According to WC, Te_P in strontium gallium phosphide SrGaP (space group No. 62) (on 1 of 8 sublattice sites) (remark: doubtful: it includes the strain energy of another functional's geometry) has a ΔE_sub of 0.37 eV.

According to DFT-PBEsol, Zr_Ti in intermetallic TiBi4 (space group No. 15) (on 1 of 6 sublattice sites) has a ΔE_sub of -0.10 eV.

At the hybrid DFT (HSE06) level, P substituting for N (site 2 of 4) in Ga5N4As (space group R3m) (1 in 16) shows a ΔE_sub of 1.18 eV.

At the DFT (r2SCAN) level, C_N in Ga5NPAs3 (space group No. 44) (on 1 of 5 sublattice sites) shows a ΔE_sub of 1.95 eV.

According to PET-OMAD-S (machine-learned potential), Pb_Zr in yttrium zirconium tantalum nitride Y3Zr3TaN8 (space group No. 166) (on 1 of 12 sublattice sites) has a ΔE_sub of 6.85 eV.

At the r²SCAN+D3(BJ) level, Ta substituting for Cu (site 2 of 2) in Cu2ZnGeTe4 (space group I-4) (1 in 8) (remark: doubtful: the cell isn't fully relaxed) shows a ΔE_sub of 2.14 eV.

According to rVV10, As_Se in SbSeCl (space group No. 186) (on 1 of 18 sublattice sites) has a ΔE_sub of 1.27 eV.

At the DFT-PBEsol level, Cu substituting for Ni in Ni2GaO4 (space group I41/amd) (1 in 8) (remark: doubtful) shows a ΔE_sub of 0.69 eV.

According to DFT (r2SCAN), Na_Sr in intermetallic Sr2Al3Sn (space group No. 166) (on 1 of 8 sublattice sites) has a ΔE_sub of 0.97 eV.

At the DFT-PBEsol level, Hf substituting for V (next to 8 V) in V8Rh (space group I4/mmm) (1 in 24) shows a ΔE_sub of 0.88 eV.

According to r²SCAN+D3(BJ), Rh_Si (site 2 of 2) in silicon diselenide (space group No. 14) (on 1 of 8 sublattice sites) has a ΔE_sub of 1.92 eV.

At the DFT-PBEsol level, Mn_Sn in fluorite-type PtSn2 (on 1 of 16 sublattice sites) (remark: doubtful) shows a ΔE_sub of 0.66 eV.

According to DFT-PBEsol, Na_V (7-fold site) in vanadium sulfide V5S4 (space group No. 87) (on 1 of 15 sublattice sites) has a ΔE_sub of 2.09 eV.

At the DFT-PBEsol level, Sb substituting for Sn in GeSiCSn (space group Pmc21) (1 in 8) shows a ΔE_sub of 0.76 eV.

At the hybrid DFT (HSE06) level, I_Se in Ag2CdSiS3Se (space group No. 8) (on 1 of 4 sublattice sites) (remark: doubtful: it includes the strain energy of another functional's geometry) shows a ΔE_sub of 1.98 eV.

According to r²SCAN+SOC, Hf_Sc in intermetallic ScPdIn5 (space group No. 123) (on 1 of 4 sublattice sites) (remark: doubtful: it includes the strain energy of another functional's geometry) has a ΔE_sub of 1.23 eV.

At the hybrid DFT (HSE06) level, Bi_As in LiFeAs2O7 (space group No. 5) (on 1 of 6 sublattice sites) (remark: doubtful: it includes the strain energy of another functional's geometry) shows a ΔE_sub of 3.04 eV.

At the BEEF-vdW level, Li_Cu (14-fold site) in intermetallic Cu17In2 (space group No. 166) (on 1 of 34 sublattice sites) (remark: doubtful: it includes the strain energy of another functional's geometry) shows a ΔE_sub of -0.59 eV.

At the mBEEF level, Si substituting for As (site 2 of 3) in In5AlN3As3 (space group Cm) (1 in 9) (remark: doubtful: it includes the strain energy of another functional's geometry) shows a ΔE_sub of 1.69 eV.

At the hybrid DFT (HSE06) level, In_Ge in germania (space group No. 62) (on 1 of 8 sublattice sites) (remark: doubtful: it includes the strain energy of another functional's geometry) shows a ΔE_sub of 3.71 eV.

At the GAM level, Sn_Pt in CaF2-type platinum dialuminide (on 1 of 16 sublattice sites) (remark: doubtful) shows a ΔE_sub of 2.45 eV.

At the hybrid DFT (HSE06) level, Cu_Mg in intermetallic BaCaMg (space group No. 107) (on 1 of 9 sublattice sites) shows a ΔE_sub of 0.32 eV.

According to DFT-PBEsol, Sc_Hf (site 1 of 2) in hafnium zirconium carbide Hf3ZrC4 (space group No. 123) (on 1 of 12 sublattice sites) has a ΔE_sub of 1.10 eV.

At the AM05 level, Ru_Co in intermetallic RhCoAl2 (space group No. 225) (on 1 of 8 sublattice sites) (remark: doubtful) shows a ΔE_sub of -0.41 eV.

At the DFT-PBEsol level, Au_Mo in β-molybdenum digermanide (on 1 of 16 sublattice sites) shows a ΔE_sub of 2.39 eV.

At the PET-MAD-S 1.6 (machine-learned potential) level, Zn_In in intermetallic Sc3Rh2In3 (space group No. 189) (on 1 of 9 sublattice sites) shows a ΔE_sub of 0.48 eV.

At the hybrid DFT (HSE06) level, Cu_Zn in spinel Sc2ZnO4 (on 1 of 4 sublattice sites) (remark: doubtful: it includes the strain energy of another functional's geometry) shows a ΔE_sub of 2.52 eV.

At the PET-OMat-S (machine-learned potential) level, S_Cl in rubidium niobium chloride RbNbCl6 (space group No. 166) (on 1 of 24 sublattice sites) shows a ΔE_sub of 2.51 eV.

According to DFT-PBEsol, Sb_Ge (4-fold site) in barium copper tin germanide Ba2Cu4SnGe3 (space group No. 21) (on 1 of 9 sublattice sites) has a ΔE_sub of -0.26 eV.

According to PET-OMat-S (machine-learned potential), Zn_In in intermetallic LaScIn (space group No. 129) (on 1 of 8 sublattice sites) has a ΔE_sub of 0.61 eV.

At the DFT (r2SCAN) level, Rh_Ta in M-gadolinium tantalate (on 1 of 4 sublattice sites) (remark: doubtful: it includes the strain energy of another functional's geometry) shows a ΔE_sub of 9.73 eV.

According to DFT (r2SCAN), Ta_Sc in intermetallic ScPdNiGa (space group No. 216) (on 1 of 8 sublattice sites) has a ΔE_sub of 1.25 eV.